First-principles data

| Crystal | System | Theory | Remark | Shortest bond from adsorbate H to surface In [Å] | Shortest bond from adsorbate Si to surface O [Å] | Largest change in Si-H bond length on adsorption [Å] | Largest change in Si-N bond length on adsorption [Å] | Largest change in C-N bond length on adsorption [Å] |
|---|---|---|---|---|---|---|---|---|
| SiH3(NiPr2)/bixbyite-In2O3(111) (clean surface) | non-dissociative adsorption, θ = 0.56 nm⁻² | r²SCAN+rVV10 | at best metastable, as a reacted form is lower in r2SCAN+rVV10 | 1.88 | 1.72 | 0.258 | 0.090 | 0.044 |